Simulation summary

When BaMg3Al2 [C2/m] is calculated with r2SCAN, the field gradient Vzz (Ba) is 3.18 ×10²¹ V/m², the field gradient's asymmetry (Ba) is 0.67, the quadrupole coupling size (Ba) is 18.1 MHz and the highest NQR line (Ba) is 9.74 MHz.

We ran r2SCAN on ZrNiGa [P-62m] and found that its bulk modulus is 154 GPa.

We ran r2SCAN on the 119Sn Mössbauer parameters of Pd12AgSn3 [P4/mmm] and found that its mean isomer shift against CaSnO3 or SnO2 is 1.63 mm/s.

When WPt12Cu3 [P4/mmm] is calculated with r2SCAN, the states at the Fermi level per eV per atom of its element (W 5d) is 0.84, the states at the Fermi level per eV per atom of its element (Pt 5d) is 0.77 and the states at the Fermi level per eV per atom of its element (Cu 3d) is 0.27.

We ran r²SCAN+SOC on Ti2CrPd9 [P4/mmm] and found that its magnetic anisotropy constant is 0.042 MJ/m³ and its magnetic anisotropy energy is 0.046 meV per magnetic atom.

We ran r²SCAN+rVV10 on Cs2BeP2Se6 [C2/c] and found that its quadrupole coupling size (Be) is 0.164 MHz, its highest NQR line (Be) is 0.083 MHz, its field gradient Vzz (P) is 1.33 ×10²¹ V/m² and its field gradient's asymmetry (P) is 0.94.

We ran r²SCAN+rVV10 on C7H9LiO9S [P-1] and found that its shear modulus is 9.9 GPa, its Young's modulus is 25.9 GPa, its Poisson ratio is 0.31, its density is 1.86 g/cm³, its hydrostatic bulk modulus is 16.5 GPa and its universal anisotropy index is 12.

When KNaHgS2 [Cmme] is calculated with r²SCAN+rVV10, the electron effective mass is 0.43 m_e.

When La2Ag3ZnAl4 [P-4m2] is calculated with r2SCAN, the electrons per atom (filled shells, La 5d) is 2.3, the band centre from the Fermi level (filled shells, La 5d) is -1.91 eV, the electrons per atom (filled shells, La 4f) is 0.1, the band centre from the Fermi level (filled shells, La 4f) is -1.55 eV, the electrons per atom (filled shells, Ag 4d) is 9.7 and the band centre from the Fermi level (filled shells, Ag 4d) is -5.53 eV.

When Ce2NiN2 [I4/mmm] is calculated with r2SCAN, the volume is 15.4 Å³/atom.

When BaTh2S5 [P2_1/c] is calculated with r²SCAN+rVV10, the mean Bader basin volume (Ba) is 25.4 Å³, the mean Bader basin volume (Th) is 20.1 Å³ and the mean Bader basin volume (S) is 26.8 Å³.

When K2MnW3O12 [R-3m] is calculated with r²SCAN+U, the electron mass (in the ab plane) is 0.93 m_e and the electron mass (along c) is 0.34 m_e.

When LiBaYTe3 [Cmcm] is calculated with r²SCAN+rVV10, the distance to the next valence band is 0.01 eV.

We ran r2SCAN on YCu2Zn3 [P6/mmm] and found that its unscreened plasma energy of free electrons is 5.69 eV, its least unscreened plasma energy over polarisations is 5.31 eV, its lowest plasmon is 12.60 eV, its plasmonic quality −ε1/ε2 at 633 nm is 1.3, its sunlight absorbed by an opaque piece is 31 % and its daylight through a 10 nm film is 48 %.

We ran r²SCAN+rVV10 on BaLaAgTeS2 [Cmcm] and found that its electron mass (along a) is 0.47 m_e, its electron mass (along c) is 1.1 m_e and its electron mass (along b) is 2.7 m_e.

When La2CoPtGe4 [Amm2] is calculated with r2SCAN, the bulk modulus is 96 GPa.